Compound  System  Method  Remark  Result
polar orthorhombic (Pca21) Hf0.5Zr0.5O2 with Sm on 12.5% of the cation sites and compensating vacancies on 3.12% of the O sites  zero stress, one Hf14Zr14Sm4O62 special quasirandom structure (SQS)  r2SCAN+rVV10  the polar phase is strongly distorted  volume/cation 34.37 Å³; mean anion polar displacement (fluorite reference) 0.176 angstrom
polar orthorhombic (Pca21) HfO2 with Y on 12.5% of the cation sites, Ti on 6.25% of the cation sites and compensating vacancies on 3.12% of the O sites  stress-free, one quasi-random Hf26Y4Ti2O62 cell  r2SCAN+rVV10  the polar phase is strongly distorted  volume/cation 33.48 Å³; mean anion polar displacement (fluorite reference) 0.213 angstrom
indium-doped wurtzite AlN (8.33% of cation sites)  (0001) film, in-plane biaxial strain -2%, a single quasi-random Al44In4N48 configuration, best (lowest) unconstrained path found for reversing P in 48 f.u.  r2SCAN+rVV10  -  volume per cation at the transition state 21.31 Å³; c/a (TS) 1.692; calculated Eg (at the transition state) 3.61 eV
calcium- and silicon-codoped wurtzite AlN, with 8.33% and 8.33% of cation sites occupied, respectively  (0001) film, equibiaxial strain 0%, one SQS realization, cell contents Al40Ca4Si4N48  r2SCAN+rVV10  -  volume/cation 21.50 Å³; lattice constant ratio (c/a) 1.603; mean u parameter 0.3816; average in-plane stress (positive = tensile, negative = compressive) 0.0 GPa
polar o-Hf0.5Zr0.5O2 co-doped with cation-site V (6.25%) and anion-site N (3.12%)  no applied stress, one quasirandom Hf15Zr15V2O62N2 supercell, lowest-energy route found for polarity inversion of 32 f.u., path unconstrained  r2SCAN+rVV10  -  volume per cation at the transition state 33.59 Å³; calculated Eg (at the transition state) 2.69 eV
tetragonal (P42/nmc) HfO2 with Al on 12.5% of the cation sites and compensating vacancies on 3.12% of the O sites  clamped to the polar phase's (111) plane at +2% biaxial strain, in its own lowest orientation, one quasi-random Hf28Al4O62 cell  r2SCAN+rVV10  the tetragonal cell is distorted, and is tetragonal only on average  volume/cation 33.37 Å³; average in-plane stress (positive = tensile, negative = compressive) 2.3 GPa
polar orthorhombic HfO2 with both Sn substitution (3.12% of cation sites) and uncompensated O-site vacancies (3.12% of O sites)  unstressed, a single quasi-random Hf31SnO62 supercell, uniform P reversal in which polar and spacer layers trade places  r2SCAN+rVV10  another path to the same state is lower  volume per cation at the transition state 35.24 Å³; calculated Eg (at the transition state) 2.30 eV
yttrium-doped wurtzite AlN (33.3% of cation sites)  (0001) film, equibiaxial strain -1%, one SQS realization, cell contents Al32Y16N48  r2SCAN+rVV10  -  volume/cation 24.82 Å³; lattice constant ratio (c/a) 1.577; mean u parameter 0.3880; average in-plane stress (positive = tensile, negative = compressive) -2.6 GPa